First-principles data

Formula & Space group & Theory & Atomisation energy per atom calculated with diffusion QMC [eV per atom] & experimental value \\
\hline
alpha-TeO2 & P41212 & diffusion Monte Carlo on cohesion (with LDA's fixed nodes) & 3.52 & cohesive energy 3.57 eV per atom (heats of formation) \\
orthorhombic BeSiN$_{2}$ & Pna2$_{1}$ & diffusion Monte Carlo on cohesion (with LDA's fixed nodes) & 5.88 & - \\
BeB$_{2}$ & F-43m & diffusion Monte Carlo on cohesion (with LDA's fixed nodes) & 5.08 & - \\
BaSb$_{2}$O$_{4}$ & C2/c & diffusion Monte Carlo on cohesion (with LDA's fixed nodes) & 4.54 & - \\
Be$_{3}$P$_{2}$ & Ia-3 & diffusion Monte Carlo on cohesion (with LDA's fixed nodes) & 3.64 & - \\
ClF & P2$_{1}$/c & diffusion Monte Carlo on cohesion (with LDA's fixed nodes) & 1.31 & - \\
K$_{2}$TeO$_{3}$ & P-3 & diffusion Monte Carlo on cohesion (with LDA's fixed nodes) & 3.62 & - \\
Sc$_{2}$CBr$_{2}$ & P-3m1 & diffusion Monte Carlo on cohesion (with LDA's fixed nodes) & 5.16 & - \\
LiBO$_{2}$ & I-42d & diffusion Monte Carlo on cohesion (with LDA's fixed nodes) & 5.94 & - \\
Y$_{3}$ScO$_{6}$ & R-3 & diffusion Monte Carlo on cohesion (with LDA's fixed nodes) & 7.18 & - \\
Na$_{2}$Zr(PO$_{4}$)$_{2}$ & P-3 & diffusion Monte Carlo on cohesion (with LDA's fixed nodes) & 5.60 & - \\
orthorhombic perovskite YScO$_{3}$ & - & diffusion Monte Carlo on cohesion (with LDA's fixed nodes) & 7.23 & - \\
SrCaSi & Pnma & diffusion Monte Carlo on cohesion (with LDA's fixed nodes) & 3.21 & - \\
Be$_{3}$AlC$_{2}$ & P6$_{3}$/mmc & diffusion Monte Carlo on cohesion (with LDA's fixed nodes) & 5.03 & - \\
Ba$_{2}$SiSe$_{4}$ & P2$_{1}$/m & diffusion Monte Carlo on cohesion (with LDA's fixed nodes) & 4.46 & - \\
SiPN$_{3}$ & Cc & diffusion Monte Carlo on cohesion (with LDA's fixed nodes) & 5.33 & - \\